Ag2Cl6PbSn (R3, No. 146) by PBEsol -> lattice constant a 7.109 Å, lattice constant c 18.29 Å
AsBr2Ca4P (P2/m, No. 10), substitutional Cl on the Br site (Cl(Br)) (site 2 of 2), substitution level 1/8 by r²SCAN -> lattice constant a 7.394 Å, b-axis lattice constant 4.268 Å, lattice constant c 7.422 Å, mean dopant-site bond length (CN = 6) 3.162 Å, relative change in volume per atom -0.726 %
rock-salt InP (Fm-3m), N substituting for P, 1 in 16 by r²SCAN -> lattice constant a 5.473 Å, mean dopant-site bond length (CN = 6) 2.605 Å, relative change in volume per atom -1.049 %
montroydite (HgO) (Pnma, No. 62), substitutional Bi on the Hg site (Bi(Hg)), substitution level 1/16 by r2SCAN+D3(BJ) -> lattice constant a 6.777 Å, b-axis lattice constant 5.438 Å, lattice constant c 3.525 Å, mean dopant-site bond length (CN = 2) 2.273 Å, relative change in volume per atom -0.248 %
Rb2CdSe2O6 (R-3m), Bi substituting for Se, 1 in 6 by HSE06 -> lattice constant a 5.872 Å, lattice constant c 19.89 Å, mean dopant-site bond length (CN = 3) 1.993 Å, relative change in volume per atom 3.078 %
CdHg2STe2 (C2) by r²SCAN -> lattice constant a 7.669 Å, b-axis lattice constant 4.757 Å, lattice constant c 10.23 Å
F6SrTi (R-3m, No. 166) by HSE06 -> lattice constant a 7.208 Å, lattice constant c 7.047 Å, mass per unit volume 3.920 g cm⁻³, average distance from each atom to its closest neighbor 1.964 Å, shortest nearest-neighbor distance 1.861 Å
HfSe8SnZr2 (P-3m1, No. 164) by r2SCAN+D3(BJ) -> lattice constant a 3.787 Å, lattice constant c 24.78 Å
AuCsTe2Zn (C2/m, No. 12), substitutional Cu on the Zn site (Cu(Zn)), substitution level 1/6 by r²SCAN -> lattice constant a 6.582 Å, b-axis lattice constant 14.58 Å, lattice constant c 7.242 Å, mean dopant-site bond length (CN = 4) 2.630 Å, relative change in volume per atom -1.075 %
Pd5Al6 (C2/m) by r²SCAN -> lattice constant a 7.449 Å, b-axis lattice constant 12.66 Å, lattice constant c 4.245 Å
AtBi (C2/m, No. 12) by r2SCAN+D3(BJ) -> lattice constant a 15.19 Å, b-axis lattice constant 4.419 Å, lattice constant c 10.81 Å
RbNaPb2As2 (P3m1) by HSE06 -> lattice constant a 4.271 Å, lattice constant c 12.25 Å, mass per unit volume 5.770 g cm⁻³, average distance from each atom to its closest neighbor 2.940 Å, shortest nearest-neighbor distance 2.814 Å
Al15CoIr16 (Fm-3m, No. 225) by r²SCAN -> lattice constant a 11.96 Å
ScPdSi (P31m), Y substituting for Sc, 1 in 9 by r²SCAN -> lattice constant a 6.593 Å, lattice constant c 3.963 Å, mean dopant-site bond length (CN = 15) 3.103 Å, relative change in volume per atom 1.527 %
pyrite-type PbO2 (Pa-3), Au substituting for Pb, 1 in 8 by r²SCAN -> lattice constant a 5.346 Å, mean dopant-site bond length (CN = 6) 2.041 Å, relative change in volume per atom -1.157 %
C2CaRu2 (I4/mmm, No. 139) by r²SCAN -> lattice constant a 3.789 Å, lattice constant c 9.919 Å
SnGe9 (I-4m2), Si substituting for Sn, 1 in 5 by r²SCAN -> lattice constant a 4.060 Å, lattice constant c 28.75 Å, mean dopant-site bond length (CN = 4) 2.412 Å, relative change in volume per atom -1.300 %
B1 AsLa by r²SCAN -> lattice constant a 6.198 Å, mass per unit volume 5.965 g cm⁻³, average distance from each atom to its closest neighbor 3.099 Å, mean separation ⟨d⟩ between arsenic and its 6 closest neighbors 3.099 Å; vs experiment: a = 6.13 Å (NaCl type (B1))
Cr3Si-type PtTi3, substitutional Au on the Pt site (Au(Pt)), substitution level 1/8 by r²SCAN -> lattice constant a 5.030 Å, mean dopant-site bond length (CN = 12) 2.840 Å, relative change in volume per atom 0.478 %
hcp Ni (P6_3/mmc, No. 194), substitutional Si atom (Si(Ni)), substitution level 1/36 by r²SCAN -> lattice constant a 2.445 Å, lattice constant c 4.061 Å, mean dopant-site bond length (CN = 12) 2.441 Å, relative change in volume per atom -0.133 %
Ga5In2Sb7 (Cm, No. 8), substitutional Te on the Sb site (Te(Sb)) (site 1 of 7), 7.14% Te substitution by r²SCAN -> lattice constant a 14.68 Å, b-axis lattice constant 4.459 Å, lattice constant c 13.34 Å, mean dopant-site bond length (CN = 4) 2.853 Å, relative change in volume per atom 1.538 %
PdTe4V, isolated sheet by PBEsol -> lattice constant a 3.636 Å, b-axis lattice constant 6.168 Å, vertical distance between the top and bottom atoms 3.824 Å
skippenite (Bi2Se2Te), substitutional Zn on the Bi site (Zn(Bi)), substitution level 1/14 by r2SCAN+D3(BJ) -> lattice constant a 4.211 Å, lattice constant c 29.76 Å, mean dopant-site bond length (CN = 6) 3.167 Å, relative change in volume per atom -1.776 %
AlCu7Y2 (P-4m2, No. 115) by r²SCAN -> lattice constant a 3.811 Å, lattice constant c 10.96 Å
TaNi (P4/nmm) by r²SCAN -> lattice constant a 3.139 Å, lattice constant c 5.785 Å, mass per unit volume 13.96 g cm⁻³, average distance from each atom to its closest neighbor 2.571 Å, shortest nearest-neighbor distance 2.571 Å
Ga8La2Ni (Cmmm, No. 65) by PBEsol -> lattice constant a 6.108 Å, b-axis lattice constant 6.119 Å, lattice constant c 11.35 Å
Cu2O4Sc (C2/c, No. 15) by r²SCAN -> lattice constant a 7.676 Å, b-axis lattice constant 9.354 Å, lattice constant c 5.429 Å
Y6RuO12 (R-3) by r²SCAN -> lattice constant a 9.733 Å, lattice constant c 9.322 Å
Fe7Al (I4/mmm) by PBEsol -> lattice constant a 3.954 Å, lattice constant c 11.31 Å
ReSe4Zr (C2/m, No. 12) by r2SCAN+rVV10 -> lattice constant a 12.19 Å, b-axis lattice constant 6.952 Å, lattice constant c 6.717 Å, mass per unit volume 7.248 g cm⁻³, average distance from each atom to its closest neighbor 2.558 Å, ∠(a, c) of the conventional cell 107.3 deg
triclinic CuO4W, substitutional Bi on the W site (Bi(W)), substitution level 1/4 by r²SCAN (remark: not the ground state) -> lattice constant a 4.645 Å, b-axis lattice constant 4.965 Å, lattice constant c 5.742 Å, mean dopant-site bond length (CN = 6) 2.120 Å, relative change in volume per atom -1.024 %
B2GeTa5 (Fmmm, No. 69), substitutional Hf on the Ta site (Hf(Ta)) (4-fold site), substitution level 1/20 by r²SCAN -> lattice constant a 8.858 Å, b-axis lattice constant 8.860 Å, lattice constant c 11.62 Å, mean dopant-site bond length (CN = 4) 2.511 Å, relative change in volume per atom 0.575 %